First-principles data

## amorphous In-Ga-Zn-O (In:Ga:Zn = 3:1:1), O atom (bonded to 2 In, 1 Ga and 1 Zn; 3.16 Å from the defect) at interstitial H (charge +1; as a hydroxyl; nearest metals Zn at 2.4 Å, In at 2.6 Å, Ga at 2.7 Å, In at 3.1 Å and In at 3.1 Å)
LAK on r2SCAN geometries results
remark: such values missed their lab check; a learned potential made the glass
nuclear quadrupole coupling constant C_Q of ¹⁷O: -2.40 MHz

## He–He pair (neutral atoms, isolated), lowest state found, E(AB) − E(A) − E(B)
scalar-relativistic CCSD(T) results
remark: the same calculation in r2SCAN missed its lab check on noble gases' repulsion below 80 eV
interaction energy at a separation of 2.2 Å: 0.018 eV

## Cu2O(100) with bridging OH at an areal density of 5.6/nm², standing in for copper's native oxide, reaction RuCp2 → C10H9Ru* + H* (by C-H scission; RuCp2 = bis(cyclopentadienyl)ruthenium), 1.43 nm² supercell
r2SCAN+rVV10 results
net Bader charge of the reacting Cu atom at the TS: 0.48 e
net Bader charge of the reacting O atom at the TS: -1.19 e
net Bader charge of the reacting C atom at the TS: -0.44 e
net Bader charge of the reacting H atom at the TS: 0.45 e

## clean TiN(100), inhibitor layer of chlorotrimethylsilane (bound by SiMe3Cl → SiC3H9* + Cl*), 1.78 nm² supercell
optB88-vdW//r2SCAN+rVV10 results
remark: r2SCAN+rVV10 missed its lab check on layers' densities and losses; its electronic state is in doubt
saturation coverage, until sites run out or further molecules gain over 0.5 eV less than the first: 2.2 molecules per nm²

## perovskite SrTiO3 with 2 Sn for Ti in 8 formula units, one quasi-random cell, stress-free, space group Cmc21, pseudocubic axes a ≤ b ≤ c
DFT-LDA results
remark: not checked against measurements; the cell is polar, so this may be a frozen ferroelectric's response; omits the quantum motion that keeps real SrTiO3 non-polar; includes local shifts around the defects
ionic polarisation using formal charges: 7.0 μC cm⁻²

## amorphous InGaZnO4 with a surface OH density of 6.9 nm⁻², surface O atom (bonded to Ga, and to Mo of the adsorbate; 0.5 Å below the adsorbate-free surface's top heavy atom; one of 2 alike) beside the adsorbed product of the step O-H* + O-MoO2Cl* → (O)2MoO2* + HCl (earlier: MoO2Cl2 binds at O-H and loses Cl as HCl), θ = 0.86 nm⁻²
r2SCAN+rVV10 results
remark: one small patch, and a learned potential made the glass; the surface is metastable, as it has a lower form; the product may have lower forms
O–Ga bond length: 1.86 Å
r(O_surf–Mo_ads): 1.85 Å

## amorphous In-Ga-Zn-O (In:Ga:Zn = 3:2:1), In atom (neighbours O at 2.04, 2.06, 2.11, 2.22 and 2.36 Å; nearest metal Ga at 3.17 Å; 2.56 Å from the defect) at an O vacancy (charge +1; the missing O was bonded to 1 In, 1 Ga and 1 Zn; nearest metals Ga at 1.9 Å, Zn at 2.5 Å, In at 2.6 Å, In at 3.1 Å and Ga at 3.4 Å)
LAK on r2SCAN geometries results
remark: a learned potential made the glass; it may ionize in a larger cell; this form is never the stable one in HSE06
s-orbital spin population in the atom's PAW sphere: 0.003 electrons
p-electron spin moment of the atom within its PAW sphere: -0.001 electrons
d contribution to the atomic spin moment inside the PAW sphere: 0.000 electrons

## methylated amorphous SiO2 with 2.8 Si-CH3/nm² and 1.4 OH/nm² (model of SiOCH), bis(tert-butylimido)bis(dimethylamido)molybdenum adsorbed, 1.45 nm² supercell
optB88-vdW//r2SCAN+rVV10 results
remark: not checked against measurements; one patch of a glass that a learned potential made; the slab may have a lower form
energy change on adsorption of the intact molecule (negative if bound): -1.33 eV

## Al3 N4 Y1 (Cm), Cr_Al, atomically ordered alloy, substitution at the 2a Wyckoff site, 4 neighbouring N atoms, average site–N distance 1.95 Å
DD-RSH-CAM results
remark: a charge may not be stable; this method missed its lab check
highest stable charge q: 3 e

## Cu (Fm-3m), free-standing 1.24 nm thick (111) film, 6 atomic layers, with 9 O atoms/nm² adsorbed in an ordered layer on the top face
r2SCAN meta-GGA results
remark: magnetic here, unlike the bulk, perhaps spuriously
geometry-optimised interlayer separation (layers 1 and 2 from the top): 2.105 Å
geometry-optimised interlayer separation (layers 2 and 3 from the top): 2.064 Å
geometry-optimised interlayer separation (layers 3 and 4 from the top): 2.074 Å

## ZrSi2 (Cmcm), antisite disorder, long-range order parameter 0.89, where 1 is ordered and 0 random
r2SCAN on PBEsol geometries results
density of states at the Fermi level: 0.25 states/(eV atom)
per-atom energy increase over the pristine crystal: 0.137 eV/atom

## polar dissociation of an isolated SnBr3I molecule to SnBr2I⁺ and Br⁻ by electron impact
CCSD(T)//ωB97X-D3(BJ) results
remark: not checked against measurements
thermochemical threshold at 0 K: 7.68 eV

## Ga vacancy with added H near the interface of amorphous SiO2 on amorphous InGaZnO4 (model 2), a-InGaZnO4 side of interface 1, d = 2.4 Å
TASK results
remark: one site in one model; a metastable level in HSE06; the defect moves or rebonds away from this site; includes a wider rearrangement of the stack; the same calculation in HSE06 missed its lab check
(+2/+1) charge transition level above the VBM of amorphous InGaZnO4: 1.20 eV

## (2×1) phase of H-capped Si(001), reaction GeCl2(g) + H* → GeHCl2* (insertion in a surface bond) at a surface Si atom, 2.36 nm² supercell
transition-state theory on rev-vdW-DF2//r2SCAN+rVV10 results
remark: not checked against measurements
base-10 logarithm of the forward reaction rate (s⁻¹ per vacant site) for the gaseous reactant at 1 Torr and 400 °C: -3.8
base-10 logarithm of the forward reaction rate (s⁻¹ per vacant site) for the gaseous reactant at 1 Torr and 600 °C: -2.6
base-10 logarithm of the forward reaction rate (s⁻¹ per vacant site) for the gaseous reactant at 1 Torr and 800 °C: -1.8
base-10 logarithm of the forward reaction rate (s⁻¹ per vacant site) for the gaseous reactant at 1 Torr and 1000 °C: -1.2
base-10 logarithm of the forward reaction rate constant (s⁻¹) from the adsorbed complex at 400 °C: 3.7
base-10 logarithm of the forward reaction rate constant (s⁻¹) from the adsorbed complex at 600 °C: 5.7

## a-ZrO2/a-Al2O3 interface with a nearby oxygen vacancy, d = 0.3 Å from interface 2 into a-Al2O3, first shell 1 Al / 2 Zr
r2SCAN meta-GGA results
remark: one site in one model; a metastable level in HSE06; the same calculation in HSE06 missed its lab check
(+1/0) charge transition level above the VBM of amorphous ZrO2: 2.83 eV

## HfCl4 adsorbed on GaN(10-10), with one F on each top Ga and one H on each top N, coverage 1.01 per nm², intact
r2SCAN+rVV10 results
remark: at best metastable, as a reacted form is lower in r2SCAN+rVV10
net atoms-in-molecules (Bader) charge on the adsorbate: 0.03 e
adsorbate-induced shift of the vacuum level: 0.90 eV

## amorphous In-Zn oxide (In:Zn = 1:1), O atom (neighbours Zn at 1.92 Å (which has 4 O), In at 2.18 Å (6 O), In at 2.23 Å (5 O), In at 2.38 Å (3 O); 3.76 Å from the defect) at an O vacancy (charge 0; the missing O was bonded to 2 In and 1 Zn; nearest metals In at 1.7 Å, Zn at 2.0 Å, In at 2.2 Å, In at 3.1 Å and Zn at 3.8 Å)
HSE06 ΔSCF on r2SCAN geometries results
remark: not checked against measurements; a learned potential made the glass
ΔEB(O 1s) with respect to the pristine-film O average: 0.03 eV

## Ru(0001) (clean surface), reaction Hf(NMe2)4 → Hf(NMe2)3* + NMe2* (Hf(NMe2)4 = tetrakis(dimethylamido)hafnium) at a full inhibitor layer of HCOOH (bound by HCOOH → CHO2* + ½ H2; 7.6 per nm²), less one molecule per cell,, 1.57 nm² supercell
rev-vdW-DF2//r2SCAN+rVV10 results
remark: not checked against measurements; the inhibitors move aside, over an unknown barrier
ETS − E(separated reactants): 0.55 eV
activation barrier relative to the adsorbed state: 1.32 eV
ETS(inhibited) − ETS(uninhibited), each at its best site: 3.11 eV
E(adsorbed products) − E(separated reactants): -0.57 eV

## the reaction cyclo[CH2CH2CH2CH2CHCH]* → cyclo[CH2CH2CH2CHCHCH]* + H* on Ir(111)
RPBE//rev-vdW-DF2 results
remark: not checked against measurements
ΔE of reaction with adsorbates at infinite separation: -0.33 eV

## W(CO)3(N2)(g) dissociating to W(CO)2(N2)(g) and CO(g)
B2GP-PLYP-D3(BJ)//ωB97X-D3(BJ) results
remark: not checked against measurements
bond dissociation energy D_0: 2.54 eV

## erbium-doped ZrO2 in the polar Pca2_1 phase, Er on 18.8% of cation sites with compensating V_O on 4.69% of O sites, fully relaxed, one Zr26Er6O61 special quasirandom structure (SQS), single-domain, x_1 along the long axis and x_3 along P, with P referenced to fluorite
r2SCAN meta-GGA results
remark: not checked against measurements; the polar phase is strongly distorted; a more distorted form of the stress-free polar phase is lower
piezoelectric tensor component d33: 0.1 pm/V
piezoelectric tensor component d31: 3.7 pm/V
piezoelectric tensor component d32: -1.8 pm/V
piezoelectric tensor component d15: 5.1 pm/V
piezoelectric tensor component d24: 13.9 pm/V
effective d33,f of a film clamped by its substrate, along c: 0.30 pm/V

## amorphous gallium zinc oxide (Ga:Zn = 1:2 in atomic ratio) with interstitial hydrogen, averaged over sites
HISS results
remark: a learned potential made the glass; not checked against measurements; in r2SCAN it would probably ionise first at some sites
lowest single-jump barrier, M–H → M′–H, charge -1: 0.85 eV

## the reaction CH3N* → CH2N* + H* on W(110)
harmonic transition-state theory on RPBE//rev-vdW-DF2 results
log10 of the rate constant of the forward reaction in s⁻¹ at 200 °C: 7.0
log10 of the rate constant of the forward reaction in s⁻¹ at 300 °C: 7.9
log10 of the rate constant of the forward reaction in s⁻¹ at 400 °C: 8.6
log10(k_rev/s⁻¹) at 300 °C, per site at unit coverages: 6.6

## polar orthorhombic (Pca21) HfO2 with Al on 12.5% of the cation sites and F on 6.25% of the anion sites, stress-free, one quasi-random Hf28Al4O60F4 cell, uniform polarization reversal with oxygen crossing the cation planes, through Pbcm
r2SCAN+rVV10 results
remark: this method missed its lab check; a more distorted form of the stress-free polar phase is lower; real films switch at far lower fields
theoretical intrinsic coercivity from the steepest slope of the polarization-reversal path, forward: 15.8 MV/cm
backward intrinsic coercive field (maximum-slope estimate from the switching path): 15.8 MV/cm